Computed values

When the (Se$_{S}$–C$_{S}$) defect complex in 2H-moly disulfide is calculated with HSE06 (remark: C_S–Se_S(-2) has its parts in two layers), the binding energy (energy released on pairing) for E$_F$ at the CBM is 0.02 eV.

We ran r2SCAN on the (10$\bar{1}$1) face of Hf$_6$InN (space group No. 148) (top layer a half-occupied layer of In, then Hf) and found that its azimuthally averaged tensile surface stress is 1.5 N/m.